hydroxylated bixbyite In2O3(111) substrate with 3.4 × 10¹⁴ bridging OH groups/cm², surface In atom (bonded to 5 O, and to O of the adsorbate; 1.4 Å below the adsorbate-free surface's top heavy atom; one of 2 alike) beside the adsorbed product of the step O-H* + Ti(OiPr)4 → O-Ti(OiPr)3* + iPrOH, adsorbate coverage of 0.56 per nm² | r2SCAN+rVV10 (remark: the product may have lower forms) | minimum In–O bond length 2.12 angstrom | maximum bond distance r_max(In–O) 2.27 angstrom | surface–adsorbate In–O bond length 2.30 angstrom